| Compound | Space group | Functional | Theoretical widest gap near the Fermi level [eV] | Theoretical gap between filled and empty levels [eV] |
|---|---|---|---|---|
| BaPtAs2O8 | C2/m | RS-DDH | 4.268 | 4.268 |